Simulation summary

crystal  symmetry  case  functional  lattice thermal conductivity (a) [W/(m K)]  lattice thermal conductivity (b) [W/(m K)]  lattice thermal conductivity (c) [W/(m K)]
rhombohedral BiI3  R-3  temp. 300 K  r2SCAN+rVV10  0.61  0.61  0.31